Formula, Space group, System, Method, Remark, Result
In-Lu co-doped wurtzite AlN with 8.33% In and 8.33% Lu on the cation sites, -, "zero stress, single Al40In4Lu4N48 SQS, lowest-energy unconstrained switching path found, 48 f.u. reversed", HSE06 on r2SCAN+rVV10 geometries, -, calculated band gap Eg (at the transition state) 4.1 eV
HfZrO4, Pc, "vacancy of O next to interstitial H, on the O site with 2 Hf + 2 Zr neighbours at a mean 2.19 Å, net spin 1 μB at charge 0 and 0 μB at charge -1, in a metastable form at charge 0", DD-r2SCAN + one-dimensional multiphonon theory with HSE06 coupling, "one charge is never the lowest (negative U); one vibration describes it poorly; from an extrapolated curve; near or past the s-wave limit, so it only shows fast capture; such values missed their lab check badly, and real capture can be far faster", "direct multiphonon electron capture cross-section at 300 K, charge state 0 6.4e-14 cm²"
α-cristobalite SiO2(101) with a surface NH2 density of 4.9 nm⁻², -, "O atom (bonded to N and Si of the surface) of reacted atomic O (turned into H2NO (with NH2 from the slab, on Si)), adsorbate coverage of 0.61 per nm²", r2SCAN on r2SCAN+rVV10 geometries, "one of several forms of this termination; the surface is metastable, as it has a lower form; other products may be lower", "O Bader charge (ground state) -1.03 e; final-state partial charge on O from Bader analysis, including the charge of the core hole -0.57 e; number of electrons gained by the adsorbate on core-hole formation from Bader analysis, which overestimates the charge transfer 0.53"
4H-SiC, -, "palladium-for-silicon substitution (Pd_Si), 4H polytype, charge -1, spin 3/2, on the hexagonal site of Si, about C3v symmetry, nucleus: C with 4 Si at 1.87 to 1.90 Å, 4.79 Å from the atom with the most spin, mean of 3 alike", HSE06, -, smallest-magnitude principal component of the carbon-13 HFC tensor 3.25 MHz; ¹³C hyperfine tensor eigenvalue with the second-largest absolute value 3.27 MHz; largest-magnitude principal value of the ¹³C hyperfine tensor 5.27 MHz; part of the ¹³C hyperfine constant a_iso due to core-electron spin polarization -0.51 MHz
an O vacancy with added 2 F near the interface of nitrided SiO2 on the polar faces of 4H-SiC, -, "0.6 Å into the amorphous SiO2 from interface 2, the C face, (000-1), of 4H-SiC against nitrided SiO2", HSE06, one site in one model; shallow levels aren't counted; its rebonding leaves an atom further out short of a bond; its depth differs with its charge, stable defect charge in the n-type limit (EF = E_CBM) of 4H-SiC -2 e
monoclinic HfO2 (-111) surface after fluorination (18.3 × 10¹⁴ F atoms/cm²), -, "surface Hf atom (bonded to 3 O, 4 F and H; 2.2 Å below the adsorbate-free surface's top heavy atom) beside intact adsorbed ZnEt2, adsorbate coverage of 0.76 per nm²", HSE06 ΔSCF on r2SCAN+rVV10 geometries, "its lab check passed, but had no case like this; the surface is metastable, as it has a lower form; a bond of the surface opens; less sure, as electrons probably drifted into a level that the hole pulls down; less sure for a transition metal in a compound", Hf 4f7/2 core-level shift with respect to the substrate line 0.74 eV
clean (100) surface of TiN, -, "one impact of a neutral 35 eV Ar atom, perpendicular incidence, aimed at a spot 0.1 Å from the uppermost Ti, trajectory missing an Ti at 0.2 Å depth by 0.10 Å and an N at 2.2 Å depth by 0.10 Å, substrate temperature 0 K, depths below the highest host atom, negative above it", r2SCAN molecular dynamics, "one trajectory, not a mean", depth z of the projectile 1 fs into the simulation -4.07 angstrom; depth z of the projectile 6 fs into the simulation -3.42 angstrom; depth z of the projectile 11 fs into the simulation -2.77 angstrom; depth z of the projectile 16 fs into the simulation -2.12 angstrom; depth z of the projectile 21.2 fs into the simulation -1.48 angstrom; depth z of the projectile 25.1 fs into the simulation -1.13 angstrom
"H2O on the (10-15) face of ruthenium precovered by N,N′-dimethylacetamidinate at 2.4 per nm²", -, "1.69 nm² cell, Me-amd: N,N'-dimethylacetamidinate", r2SCAN+rVV10//rev-vdW-DF2, the same calculation in rev-vdW-DF2 missed its lab check on clean surfaces, Ead (negative = bound) -0.79 eV
CH3CH2OH adsorbate on Ir(111) with an existing adlayer of 1.9 C5H4Me per nm², -, surface cell area 1.61 nm², optB88-vdW//rev-vdW-DF2, the same calculation in rev-vdW-DF2 missed its lab check on clean surfaces; the clean surface's cell may differ in width; it binds differently on the clean surface, adsorption energy penalty vs. the clean surface (positive = weaker binding) 0.10 eV
monoclinic ZrO2, P21/c, "carbon–niobium defect pair (C_O–Nb_Zr), charge -2, spin 1/2, on the O site with 4 Zr at a mean 2.21 Å, about C1 symmetry, nucleus: C with 1 Nb at 2.02 Å and 3 Zr at 2.15 to 2.21 Å, part of the defect, 2.02 Å from the atom with the most spin", PBEsol on HSE06 geometries, -, ¹³C Fermi contact term a -9.69 MHz; axial component b of the carbon-13 hyperfine tensor (A∥ = a + 2b) 2.61 MHz; Voronoi spin population of the atom 0.012 electrons
gas-phase silylation reaction SnCl2 + Si2Cl6 → Sn(SiCl3)Cl + SiCl4, -, -, r2SCAN-D4//ωB97X-D3(BJ), not checked against measurements, 298 K activation enthalpy for the singlet channel measured from the separated-reactant asymptote 124.1 kJ/mol
amorphous In-Zn-O with In:Zn = 1:3, -, "O atom (bonded to 2 In and 2 Zn; 2.75 Å from the defect) at an O vacancy with one H 3.7 Å away (charge -1; as H on metal; the missing O was bonded to 4 Zn; the metals nearest to the vacant site are Zn at 1.3 Å, Zn at 1.7 Å, Zn at 1.7 Å, Zn at 2.8 Å and In at 3.3 Å)", LAK on r2SCAN geometries, "such values missed their lab check; a learned potential made the glass; it may ionize in a larger cell; metals trap two of the electrons, and in HSE06 such forms are almost never as stable as charge +1; includes a lasting rearrangement of the glass", ¹⁷O quadrupolar coupling constant C_Q -1.73 MHz
reaction Cu(P(CH3)3)(Cp)* → Cu(Cp)* + P(CH3)3* on Al-terminated θ-CuAl2(001) precovered with 2.7 CH3CH(CH2)CH3 per nm², -, surface cell area 1.83 nm², r2SCAN+rVV10//rev-vdW-DF2, "the same calculation in rev-vdW-DF2 missed its lab check on clean surfaces' barriers; the surface itself rearranges; the layer rearranges into a higher form than its reference, and a lower one may exist; the search may have missed a lower arrangement of the layer", "ETS relative to the gas-phase reactant -1.77 eV; ΔEa,app (covered − clean), with gas-phase reference states -0.38 eV"
product complex for the gas-phase protonolysis reaction WH3F3 + H2 → WH4F2 + HF, -, spin singlet, r2SCAN-D4//ωB97X-D3(BJ) (ωB97X-V for some structures), not checked against measurements, relative enthalpy at 298 K (vs. separated reactants) 109.9 kJ/mol
short-circuited NiAl(110)/ZrO2(001)/NiAl(110) capacitor with a ferroelectric Pca2_1 film, -, "8 cation layers, mismatch taken up by straining the CsCl-type NiAl, abrupt interfaces, no domain walls, P = 0 taken at cubic fluorite", PBEsol on r2SCAN+rVV10 geometries, not checked against measurements; the electrode is strained by up to 7.8%; an electrode reconstructed, out-of-plane electric field in the film (negative when opposite to the polarization) -1.1 MV/cm
gaseous BH(NH2)2, -, name: diaminoborane, binary-encounter-Bethe (BEB) theory on G0W0 levels//ωB97X-D3(BJ), not checked against measurements, "σ_ion (total, electron impact, 10 eV) 0.0499 Å²; σ_ion (total, electron impact, 12 eV) 0.328 Å²; σ_ion (total, electron impact, 15 eV) 1.14 Å²; σ_ion (total, electron impact, 20 eV) 2.76 Å²; σ_ion (total, electron impact, 30 eV) 5.25 Å²; σ_ion (total, electron impact, 50 eV) 7.36 Å²"